Crystal & Space group & Theory & E_f [eV/atom] & experiment \\
\hline
CsLiAu2F8 & Imm2 & HSE06 & -1.7 & - \\
Ir3Si & I4/mcm & vdW-DF3-opt2 & -0.4 & formation enthalpy = -36.7 kcal/mol (298 K) \\
WTiSi2C4 & P3m1 & HSE06 & 0.0 & - \\
Au3TaSe4 & P-43m & LDA & -0.3 & - \\